Simulation summary

With PBE, we obtain for Pb substituting for In in In2GaAlO6 (P-6m2) (1 in 6) (remark: doubtful: it includes the strain energy of another functional's geometry) a substitution energy of 2.38 eV.

Calculations on Sn substituting for Sc in YScInN3 (P3m1) (1 in 4) with PBEsol yield a substitution energy of 5.05 eV.

Calculations on a substitutional Pt impurity at the Pd site in NiAs-type PdSb (substituted fraction x = 1/16) with r2SCAN (remark: doubtful: it includes the strain energy of another functional's geometry) yield a substitution energy of -0.04 eV.

Calculations on a substitutional Ca impurity at the Y site in Ag1 F4 Y1 (R-3m) (substituted fraction x = 1/4) with PET-OMat-S (machine-learned potential) yield a substitution energy of 2.95 eV.

Calculations on a substitutional Sb impurity at the Se site (site 2 of 3) in S1 Se3 W2 (P3m1) (substituted fraction x = 1/12) with PBE+D3(BJ) yield a substitution energy of 2.09 eV.

With PBE, we obtain for Ga substituting for Sc in rock-salt ScN (Fm-3m) (1 in 16) a substitution energy of 4.35 eV.

Calculations on O substituting for N (site 3 of 4) in Mg2GeSiN4 (Pc) (1 in 16) with MACE-MPA-0 (machine-learned potential) yield a substitution energy of -2.36 eV.

With rSCAN, we obtain for a substitutional Ga impurity at the Si site (site 1 of 2) in alpha-Si3N4 (substituted fraction x = 1/12) (remark: doubtful: it includes the strain energy of another functional's geometry) a substitution energy of 4.05 eV.

Calculations on a substitutional In impurity at the Al site in Al1 O3 Sc1 (R3c) (substituted fraction x = 1/8) with PBE (remark: doubtful: it includes the strain energy of another functional's geometry) yield a substitution energy of 4.45 eV.

Calculations on Zn substituting for Al in GaAlP2 (P-4m2) (1 in 8) with MACE-MPA-0+D3(BJ) (machine-learned potential) yield a substitution energy of 0.68 eV.

With WC, we obtain for Ag substituting for Pd in PdPb2 (I4/mcm) (1 in 8) (remark: doubtful: it includes the strain energy of another functional's geometry) a substitution energy of 0.64 eV.

With LDA, we obtain for a substitutional Si impurity at the Co site in Co2 Ni1 S4 (I41/amd) (substituted fraction x = 1/8) (remark: doubtful: it includes the strain energy of another functional's geometry) a substitution energy of -0.20 eV.

Calculations on a substitutional As impurity at the Se site (site 3 of 4) in Se4 Sn1 Ti1 (P3m1) (substituted fraction x = 1/16) with SevenNet-l3i5+D3(BJ) (machine-learned potential) yield a substitution energy of 1.33 eV.

Calculations on a substitutional Zn impurity at the Al site (site 1 of 3) in Al3 B5 N8 (Cm) (substituted fraction x = 1/6) with SevenNet-0 (machine-learned potential) yield a substitution energy of 3.96 eV.

With SevenNet-0 (machine-learned potential), we obtain for Se substituting for B (site 2 of 3) in YB4 (P4/mbm) (1 in 32) a substitution energy of 3.85 eV.

With PET-OMat-S+D3(BJ) (machine-learned potential), we obtain for a substitutional Sn impurity at the Sb site (next to 2 Se and 4 Te) in Sb4 Se3 Te3 (P-1) (substituted fraction x = 1/12) a substitution energy of -0.41 eV.